With r2SCAN, we obtain for Al3Mo3SiGe2 (C2) a mean Ge–neighbor distance (10 nearest neighbors) of 2.707 angstrom and a mean Si–neighbor distance (10 nearest neighbors) of 2.692 angstrom. Calculations on W3Si4Ge2 (Fmm2) with PBE yield a mean Ge–neighbor distance (10 nearest neighbors) of 2.679 angstrom. With r2SCAN, we obtain for Al3Mo3Si2Ge (C2) a mean Ge–neighbor distance (10 nearest neighbors) of 2.695 angstrom and a mean Si–neighbor distance (10 nearest neighbors) of 2.682 angstrom. Calculations on Pb3TaScGe (C2) with PBE yield a mean Ge–neighbor distance (10 nearest neighbors) of 3.179 angstrom and a mean Pb–neighbor distance (10 nearest neighbors) of 3.188 angstrom.